{"compound": "Ta2N", "space_group": "P-31m", "system": "dissolved Ti, element-rich limits at μi = μi(pure element) or where a vacancy formation energy reaches zero, other compounds neglected", "method": "optB86b-vdW on r2SCAN geometries", "remark": "the same calculation in r2SCAN missed its lab check", "equilibrium activation energy for diffusion by the Ta vacancy mechanism, relative to its most stable site (Ta-rich limit) [eV]": 6.09, "equilibrium activation energy for diffusion by the Ta vacancy mechanism, relative to its most stable site (N-rich limit) [eV]": 4.54}
{"compound": "TaN", "space_group": "P-6m2", "system": "dissolved Ag, element-rich limits at μi = μi(pure element) or where a vacancy formation energy reaches zero, other compounds neglected", "method": "PBEsol on r2SCAN geometries", "remark": "the same calculation in r2SCAN missed its lab check", "equilibrium activation energy for diffusion by the Ta vacancy mechanism, relative to its most stable site (Ta-rich limit) [eV]": 6.20, "equilibrium activation energy for diffusion by the Ta vacancy mechanism, relative to its most stable site (N-rich limit) [eV]": 3.53}